First-principles data

CaScCF [R-3m, No. 166] by r2SCAN meta-GGA → ρ_calc 3.15 g/cm^3, energy relative to competing phases 116 meV atom⁻¹, cohesive energy of the solid 5.44 eV atom⁻¹
Tl4O(CO3) [P-1, No. 2] by r2SCAN meta-GGA → ρ_calc 7.88 g/cm^3, energy relative to competing phases 58 meV atom⁻¹, cohesive energy of the solid 4.02 eV atom⁻¹